Simulation summary

TiRh in P4/mmm; r²SCAN; Néel temperature T_N: 87 K
Ti2V2In in I4/mmm; r²SCAN (remark: The state that began with all its spins parallel has lost its moments, and lies 36 meV per spin above this order in r2SCAN, which is far more than parallel spins do in the model. So its spins don't follow the model, and none of these values can be relied on); Θ_CW: 516 K
SrAuScTe3 in P21/m; r2SCAN+rVV10; electric field gradient V_zz at Au: 7.71 ×10²¹ V/m²; Au quadrupolar asymmetry parameter η_Q: 0.73
Ba6Ge2N in P21/c; r²SCAN; cell volume per atom: 37.8 Å³/atom